DFT results

## a-InZnO (In:Zn = 1:3), In atom (bonded to 5 O; 2.40 Å from the defect) at an O vacancy (charge +2; the missing O was bonded to 3 In and 1 Zn; nearest metals In at 2.0 Å, Zn at 2.3 Å, In at 2.4 Å, In at 2.7 Å and In at 3.5 Å)
r2SCAN results
remark: not checked against measurements; a learned potential made the glass; includes a lasting rearrangement of the glass; without the cell's charged background, about 0.2 eV higher per unit of positive charge; with the core hole its sign may differ
In 1s binding energy shift without final-state effects, relative to the In average in the defect-free film: 0.17 eV
initial-state In 1s core-level shift (CLS) from the same atom's binding energy in the pristine structure: 0.10 eV

## amorphous In-Ga-Zn oxide (In:Ga:Zn = 4:1:1), In atom (neighbours O at 2.12, 2.14, 2.15, 2.17 and 2.24 Å; H at 2.07 Å; nearest metal In at 3.18 Å; 2.07 Å from the defect) at an O vacancy holding two H (charge +2; as one H on metal and a hydroxyl; the missing O was bonded to 3 In; nearest metals In at 2.1 Å, In at 2.1 Å, In at 2.2 Å, In at 3.0 Å and In at 3.5 Å)
r2SCAN results
remark: not checked against measurements; a learned potential made the glass; the structure isn't a minimum in HSE06; without the cell's charged background, about 0.2 eV higher per unit of positive charge; with the core hole its sign may differ
In 1s binding energy shift without final-state effects, relative to the In average in the defect-free film: 0.37 eV
initial-state In 1s core-level shift (CLS) from the same atom's binding energy in the pristine structure: 0.42 eV

## a-InZnO (In:Zn = 2:1), In atom (bonded to 5 O; 3.36 Å from the defect) at interstitial H (charge +1; as a hydroxyl; nearest metals In at 2.6 Å, In at 2.6 Å, In at 2.9 Å, In at 3.4 Å and In at 3.5 Å)
r2SCAN results
remark: not checked against measurements; a learned potential made the glass; without the cell's charged background, about 0.2 eV higher per unit of positive charge; with the core hole its sign may differ
In 1s binding energy shift without final-state effects, relative to the In average in the defect-free film: 0.17 eV
initial-state In 1s core-level shift (CLS) from the same atom's binding energy in the pristine structure: 0.04 eV

## a-In–Ga–Zn–O with cation ratio In:Ga:Zn = 5:1:6, In atom (with a share of the trapped electrons; neighbours O at 2.11, 2.14, 2.20 and 2.38 Å; nearest metal Ga at 2.75 Å; 5.27 Å from the defect) at interstitial H (charge -1; as a hydroxyl; nearest metals Zn at 2.4 Å, Zn at 2.4 Å, Zn at 2.4 Å, Ga at 2.6 Å and In at 2.7 Å)
r2SCAN results
remark: not checked against measurements; a learned potential made the glass; it may ionize in a larger cell; metals trap two of the electrons, and in HSE06 such forms are almost never as stable as charge +1; includes a lasting rearrangement of the glass; without the cell's charged background, about 0.2 eV higher per unit of positive charge; with the core hole its sign may differ
In 1s binding energy shift without final-state effects, relative to the In average in the defect-free film: 0.15 eV
initial-state In 1s core-level shift (CLS) from the same atom's binding energy in the pristine structure: 0.04 eV

## a-In–Ga–Zn–O with cation ratio In:Ga:Zn = 3:1:1, In atom (bonded to 5 O; 2.62 Å from the defect) at interstitial H (charge +1; as a hydroxyl; nearest metals In at 2.4 Å, Zn at 2.5 Å, Zn at 2.6 Å, In at 2.6 Å and In at 2.6 Å)
r2SCAN results
remark: not checked against measurements; a learned potential made the glass; without the cell's charged background, about 0.2 eV higher per unit of positive charge; with the core hole its sign may differ
In 1s binding energy shift without final-state effects, relative to the In average in the defect-free film: 0.15 eV
initial-state In 1s core-level shift (CLS) from the same atom's binding energy in the pristine structure: 0.14 eV

## a-InGaO (In:Ga = 3:1), In atom (bonded to 6 O; 3.59 Å from the defect) at an O vacancy holding one H (charge -1; as H on metal; the missing O was bonded to 3 In and 1 Ga; nearest metals In at 2.1 Å, In at 2.2 Å, Ga at 2.5 Å, In at 2.7 Å and In at 3.6 Å)
r2SCAN results
remark: not checked against measurements; a learned potential made the glass; it may ionize in a larger cell; metals trap two of the electrons, and in HSE06 such forms are almost never as stable as charge +1; without the cell's charged background, about 0.2 eV higher per unit of positive charge; with the core hole its sign may differ
In 1s binding energy shift without final-state effects, relative to the In average in the defect-free film: 0.17 eV
initial-state In 1s core-level shift (CLS) from the same atom's binding energy in the pristine structure: 0.12 eV

## a-In–Ga–Zn–O with cation ratio In:Ga:Zn = 4:2:3, In atom (bonded to 5 O; 3.05 Å from the defect) at an O vacancy with one H 2.2 Å away (charge -1; as H on metal; the missing O was bonded to 1 In, 1 Ga and 2 Zn; the metals nearest to the vacant site are Zn at 1.4 Å, Ga at 1.5 Å, Zn at 2.0 Å, In at 2.4 Å and Zn at 3.4 Å)
r2SCAN results
remark: not checked against measurements; a learned potential made the glass; it may ionize in a larger cell; metals trap two of the electrons, and in HSE06 such forms are almost never as stable as charge +1; without the cell's charged background, about 0.2 eV higher per unit of positive charge; with the core hole its sign may differ
In 1s binding energy shift without final-state effects, relative to the In average in the defect-free film: 0.07 eV
initial-state In 1s core-level shift (CLS) from the same atom's binding energy in the pristine structure: -0.06 eV

## a-InGaO (In:Ga = 1:2), In atom (neighbours O at 2.12, 2.15, 2.17, 2.19, 2.29 and 2.31 Å; nearest metal Ga at 3.15 Å), defect-free, quenched sample 3
r2SCAN results
remark: not checked against measurements; a learned potential made the glass
In 1s binding energy shift without final-state effects, relative to the In average in the defect-free film: 0.24 eV

## a-In–Ga–Zn–O with cation ratio In:Ga:Zn = 3:2:1, In atom (bonded to 6 O; 3.64 Å from the defect) at an O vacancy (charge 0; the missing O was bonded to 1 In, 1 Ga and 1 Zn; nearest metals Zn at 2.1 Å, In at 2.3 Å, Ga at 2.5 Å, Ga at 2.6 Å and Zn at 3.2 Å)
r2SCAN results
remark: not checked against measurements; a learned potential made the glass; with the core hole its sign may differ
In 1s binding energy shift without final-state effects, relative to the In average in the defect-free film: 0.20 eV
initial-state In 1s core-level shift (CLS) from the same atom's binding energy in the pristine structure: -0.03 eV

## amorphous In-Ga-Zn oxide (In:Ga:Zn = 1:3:2), In atom (bonded to 6 O; 3.98 Å from the defect) at an O vacancy with one H 3.6 Å away (charge -1; as H on metal; the missing O was bonded to 1 Ga and 3 Zn; the metals nearest to the vacant site are Zn at 1.2 Å, Ga at 1.6 Å, Zn at 2.4 Å, Ga at 3.0 Å and Ga at 3.5 Å)
r2SCAN results
remark: not checked against measurements; a learned potential made the glass; metals trap two of the electrons, and in HSE06 such forms are almost never as stable as charge +1; without the cell's charged background, about 0.2 eV higher per unit of positive charge; with the core hole its sign may differ
In 1s binding energy shift without final-state effects, relative to the In average in the defect-free film: 0.57 eV
initial-state In 1s core-level shift (CLS) from the same atom's binding energy in the pristine structure: 0.11 eV

## amorphous In-Ga-Zn oxide (In:Ga:Zn = 2:1:3), In atom (neighbours O at 2.08, 2.08, 2.15, 2.23 and 2.25 Å; nearest metal Ga at 2.91 Å; 2.35 Å from the defect) at an O vacancy (charge +2; the missing O was bonded to 2 In and 1 Zn; nearest metals In at 2.3 Å, In at 2.5 Å, Zn at 2.8 Å, Ga at 2.9 Å and Ga at 3.0 Å)
r2SCAN results
remark: not checked against measurements; a learned potential made the glass; without the cell's charged background, about 0.2 eV higher per unit of positive charge; with the core hole its sign may differ
In 1s binding energy shift without final-state effects, relative to the In average in the defect-free film: 0.31 eV
initial-state In 1s core-level shift (CLS) from the same atom's binding energy in the pristine structure: 0.53 eV

## low-density a-InGaZnO4 model with ρ = 5.53 g·cm⁻³, In atom (bonded to 5 O; 2.97 Å from the defect) at interstitial H (charge +1; as a hydroxyl; nearest metals Ga at 2.3 Å, Zn at 2.3 Å, Zn at 2.7 Å, Ga at 2.8 Å and In at 3.0 Å)
r2SCAN results
remark: not checked against measurements; a learned potential made the glass; without the cell's charged background, about 0.2 eV higher per unit of positive charge; with the core hole its sign may differ
In 1s binding energy shift without final-state effects, relative to the In average in the defect-free film: 0.12 eV
initial-state In 1s core-level shift (CLS) from the same atom's binding energy in the pristine structure: 0.17 eV

## amorphous In-Zn oxide (In:Zn = 5:1), In atom (bonded to 5 O; 3.63 Å from the defect) at an O vacancy holding two H (charge 0; as two H on metals; the missing O was bonded to 3 In; nearest metals In at 2.0 Å, In at 2.3 Å, In at 2.5 Å, Zn at 2.9 Å and In at 3.4 Å)
r2SCAN results
remark: not checked against measurements; a learned potential made the glass; with the core hole its sign may differ
In 1s binding energy shift without final-state effects, relative to the In average in the defect-free film: -0.14 eV
initial-state In 1s core-level shift (CLS) from the same atom's binding energy in the pristine structure: 0.09 eV

## amorphous In-Zn oxide (In:Zn = 1:2), In atom (bonded to 6 O; 3.64 Å from the defect) at an O vacancy (charge +2; the missing O was bonded to 2 In and 2 Zn; nearest metals Zn at 1.9 Å, In at 1.9 Å, Zn at 2.0 Å, In at 2.5 Å and Zn at 3.0 Å)
r2SCAN results
remark: not checked against measurements; a learned potential made the glass; without the cell's charged background, about 0.2 eV higher per unit of positive charge; with the core hole its sign may differ
In 1s binding energy shift without final-state effects, relative to the In average in the defect-free film: 0.48 eV
initial-state In 1s core-level shift (CLS) from the same atom's binding energy in the pristine structure: 0.58 eV

## amorphous In-Ga-Zn oxide (In:Ga:Zn = 2:3:1), In atom (bonded to 4 O; to 5 O without the defect; 2.62 Å from the defect) at an O vacancy holding two H (charge +2; as one H on metal and a hydroxyl; the missing O was bonded to 1 In and 2 Ga; nearest metals Ga at 1.8 Å, In at 2.2 Å, Ga at 2.5 Å, Ga at 3.4 Å and Ga at 3.8 Å)
r2SCAN results
remark: not checked against measurements; a learned potential made the glass; without the cell's charged background, about 0.2 eV higher per unit of positive charge; with the core hole its sign may differ
In 1s binding energy shift without final-state effects, relative to the In average in the defect-free film: 0.54 eV
initial-state In 1s core-level shift (CLS) from the same atom's binding energy in the pristine structure: 0.38 eV

## a-In–Ga–Zn–O with cation ratio In:Ga:Zn = 2:1:2, In atom (with a share of the trapped electrons; neighbours O at 2.10, 2.24, 2.28 and 2.46 Å; nearest metal Ga at 2.62 Å; 2.2 Å from the defect) at an O vacancy holding one H (charge -1; as H on metal; the missing O was bonded to 3 In and 1 Ga; nearest metals Ga at 1.8 Å, In at 2.2 Å, In at 2.4 Å, In at 2.5 Å and Ga at 3.4 Å)
r2SCAN results
remark: not checked against measurements; a learned potential made the glass; it may ionize in a larger cell; metals trap two of the electrons, and in HSE06 such forms are almost never as stable as charge +1; without the cell's charged background, about 0.2 eV higher per unit of positive charge; with the core hole its sign may differ
In 1s binding energy shift without final-state effects, relative to the In average in the defect-free film: 0.15 eV
initial-state In 1s core-level shift (CLS) from the same atom's binding energy in the pristine structure: -0.20 eV

## a-InZnO (In:Zn = 1:5), In atom (bonded to 5 O; 2.76 Å from the defect) at an O vacancy holding two H (charge +2; as one H on metal and a hydroxyl; the missing O was bonded to 4 Zn; nearest metals Zn at 1.9 Å, Zn at 2.0 Å, Zn at 2.2 Å, Zn at 2.4 Å and Zn at 2.7 Å)
r2SCAN results
remark: not checked against measurements; a learned potential made the glass; without the cell's charged background, about 0.2 eV higher per unit of positive charge; with the core hole its sign may differ
In 1s binding energy shift without final-state effects, relative to the In average in the defect-free film: 0.34 eV
initial-state In 1s core-level shift (CLS) from the same atom's binding energy in the pristine structure: 0.28 eV

## a-InGaO (In:Ga = 1:5), In atom (bonded to 5 O; to 6 O without the defect; 2.41 Å from the defect) at an O vacancy (charge 0; the missing O was bonded to 1 In and 2 Ga; nearest metals Ga at 1.3 Å, Ga at 1.8 Å, In at 2.4 Å, Ga at 3.3 Å and Ga at 3.6 Å)
r2SCAN results
remark: not checked against measurements; a learned potential made the glass; with the core hole its sign may differ
In 1s binding energy shift without final-state effects, relative to the In average in the defect-free film: 0.01 eV
initial-state In 1s core-level shift (CLS) from the same atom's binding energy in the pristine structure: 0.15 eV

## a-In–Ga–Zn–O with cation ratio In:Ga:Zn = 10:1:1, In atom (bonded to 6 O; 3.80 Å from the defect) at an O vacancy (charge +2; the missing O was bonded to 2 In and 1 Zn; nearest metals In at 2.4 Å, Zn at 2.5 Å, In at 2.6 Å, In at 3.3 Å and In at 3.6 Å)
r2SCAN results
remark: not checked against measurements; a learned potential made the glass; the structure isn't a minimum in HSE06; includes a lasting rearrangement of the glass; without the cell's charged background, about 0.2 eV higher per unit of positive charge; with the core hole its sign may differ
In 1s binding energy shift without final-state effects, relative to the In average in the defect-free film: -0.15 eV
initial-state In 1s core-level shift (CLS) from the same atom's binding energy in the pristine structure: 0.29 eV

## amorphous In-Ga-Zn oxide (In:Ga:Zn = 3:1:2), In atom (with a share of the trapped electrons; neighbours O at 2.09, 2.14 and 2.19 Å; nearest metal Ga at 3.04 Å; 4.76 Å from the defect) at an O vacancy holding one H (charge -1; as H on metal; the missing O was bonded to 1 In and 2 Zn; nearest metals Zn at 1.8 Å, Zn at 2.0 Å, In at 2.1 Å, In at 3.3 Å and Ga at 3.4 Å)
r2SCAN results
remark: not checked against measurements; a learned potential made the glass; it may ionize in a larger cell; metals trap two of the electrons, and in HSE06 such forms are almost never as stable as charge +1; without the cell's charged background, about 0.2 eV higher per unit of positive charge; with the core hole its sign may differ
In 1s binding energy shift without final-state effects, relative to the In average in the defect-free film: -0.10 eV
initial-state In 1s core-level shift (CLS) from the same atom's binding energy in the pristine structure: -0.16 eV

## amorphous In-Ga oxide (In:Ga = 2:1), In atom (bonded to 6 O; 3.41 Å from the defect) at an O vacancy holding two H (charge 0; as two H on metals; the missing O was bonded to 2 In and 1 Ga; nearest metals Ga at 1.9 Å, In at 2.0 Å, In at 2.1 Å, In at 3.4 Å and In at 3.8 Å)
r2SCAN results
remark: not checked against measurements; a learned potential made the glass; the structure isn't a minimum in HSE06; includes a lasting rearrangement of the glass; with the core hole its sign may differ
In 1s binding energy shift without final-state effects, relative to the In average in the defect-free film: -0.38 eV
initial-state In 1s core-level shift (CLS) from the same atom's binding energy in the pristine structure: -0.18 eV

## a-In–Ga–Zn–O with cation ratio In:Ga:Zn = 1:4:1, In atom (neighbours O at 2.10, 2.12, 2.13, 2.15, 2.18 and 2.47 Å; nearest metal Ga at 3.04 Å), defect-free, quenched sample 8
r2SCAN results
remark: not checked against measurements; a learned potential made the glass
In 1s binding energy shift without final-state effects, relative to the In average in the defect-free film: -0.26 eV

## amorphous In-Ga-Zn oxide (In:Ga:Zn = 5:1:3), In atom (bonded to 5 O and 1 H; to 6 O without the defect; 1.89 Å from the defect) at interstitial H (charge -1; as H on metal; nearest metals Zn at 1.7 Å, In at 1.9 Å, Zn at 2.6 Å, In at 3.2 Å and In at 3.3 Å)
r2SCAN results
remark: not checked against measurements; a learned potential made the glass; usually not the lowest form at this charge; includes a lasting rearrangement of the glass; without the cell's charged background, about 0.2 eV higher per unit of positive charge; with the core hole its sign may differ
In 1s binding energy shift without final-state effects, relative to the In average in the defect-free film: 0.12 eV
initial-state In 1s core-level shift (CLS) from the same atom's binding energy in the pristine structure: 0.09 eV

## a-InZnO (In:Zn = 1:1), In atom (bonded to 5 O; 2.28 Å from the defect) at an O vacancy (charge +2; the missing O was bonded to 4 In; nearest metals In at 2.3 Å, In at 2.5 Å, In at 2.7 Å, In at 2.8 Å and Zn at 3.1 Å)
r2SCAN results
remark: not checked against measurements; a learned potential made the glass; includes a lasting rearrangement of the glass; without the cell's charged background, about 0.2 eV higher per unit of positive charge; with the core hole its sign may differ
In 1s binding energy shift without final-state effects, relative to the In average in the defect-free film: 0.32 eV
initial-state In 1s core-level shift (CLS) from the same atom's binding energy in the pristine structure: 0.18 eV

## a-InGaO (In:Ga = 1:1), In atom (bonded to 5 O; 2.99 Å from the defect) at an O vacancy holding two H (charge +2; as one H on metal and a hydroxyl; the missing O was bonded to 2 In and 2 Ga; nearest metals Ga at 2.0 Å, In at 2.3 Å, Ga at 2.3 Å, In at 3.0 Å and In at 3.3 Å)
r2SCAN results
remark: not checked against measurements; a learned potential made the glass; without the cell's charged background, about 0.2 eV higher per unit of positive charge; with the core hole its sign may differ
In 1s binding energy shift without final-state effects, relative to the In average in the defect-free film: -0.23 eV
initial-state In 1s core-level shift (CLS) from the same atom's binding energy in the pristine structure: -0.13 eV